PBE+D3(BJ) predicts that monoclinic In₃Sb₃SeTe₈ [No. 8] (under biaxial strain of -0.8% in the (001) plane) has an a-axis length of 21.64 Å, a lattice constant b of 4.227 Å, a unit-cell parameter c of 11.09 Å, a crystal density of 6.647 g/cc, a mean NN distance of 2.924 Å and a d_min(Se–first shell) of 2.714 Å.

PBEsol gives tetragonal ordered Si₀.₇₅Sn₀.₂₅ [No. 115] (under biaxial strain of +0.8% in the (001) plane) a calculated band gap of 0.24 eV.